Calculated properties

cubic Pt12W (Im-3), neutral interstitial C, 26-site supercell, μ_W at the W-rich limit
functional: DFT-HSE06
remark: doubtful: it includes the strain energy of another functional's geometry
formation enthalpy: 1.60 eV

Rb2SbF5 (Cmcm), Ge substituting for Sb, 1 in 4
functional: DFT-HSE06
unit cell dimension a: 6.393 Å
lattice parameter b: 14.37 Å
c-axis length: 6.812 Å
doped-site bond distance d_avg, averaged over the 5 nearest neighbours: 1.883 Å
lattice volume change on a per-atom basis: -2.614 %

hexagonal Co9Ir2Ru (P-6m2)
functional: DFT (LDA)
remark: doubtful: it includes the strain energy of another functional's geometry
E_form: 0.10 eV per atom

tetragonal Fe2InTi (P4/mmm), (110) slab, 4.2 Å thin film
functional: DFT-PBEsol
remark: doubtful
mean nearest-neighbour distance: 2.433 Å
separation of the film's two opposite outermost atomic planes: 3.023 Å
closest atom–atom distance: 2.333 Å

Pt8In (I4/mmm), (100) surface, 8.4 Å film
functional: DFT-r2SCAN
mean nearest-neighbour distance: 2.705 Å
separation of the film's two opposite outermost atomic planes: 6.917 Å
closest atom–atom distance: 2.690 Å

rhombohedral GeSi11 (R3), Sn dopant on a Ge site, substitution level 1/4
functional: SCAN
remark: doubtful: it includes the strain energy of another functional's geometry
energy of substitution: 0.62 eV

AlP3, (10-11) film, approx. thickness 10 Å, In instead of the outermost Al
functional: DFT-PBEsol
remark: doubtful: the gap is so narrow that the bands may be crossed or inverted
calculated minimum direct energy gap: 1.083 eV

tetragonal IrNdSi3 (I4mm), neutral Nd vacancy, 25-atom cell, μ_i = μ_i(pure element)
functional: SevenNet-0 (machine-learned potential)
formation enthalpy: 3.47 eV

D022 niobium trialuminide, Cd dopant on an Al site (site 2 of 2), substitution level 1/27
functional: AM05
near-Fermi-level density of states (DOS, window half-width ≈ 0.4 eV): 0.226 states/eV per atom

FeCo5 (P-62m)
functional: DFT-r2SCAN
near-Fermi-level density of states (DOS, window half-width ≈ 0.4 eV): 0.961 states/eV per atom
spin polarisation in the vicinity of the Fermi level: -72.51 %
largest atomic spin magnetic moment: 2.778 μB

orthorhombic Ca5F2N4Nb (Amm2), neutral Ca interstitial, 36-atom cell, μ_i = μ_i(pure element)
functional: SCAN+rVV10
remark: doubtful: it includes the strain energy of another functional's geometry
formation enthalpy: 1.73 eV

tetragonal Fe4MnNi5 (P4/m), (110) slab, 15.6 Å thin film
functional: DFT-r2SCAN
total magnetic moment per atom: 1.92 μB/atom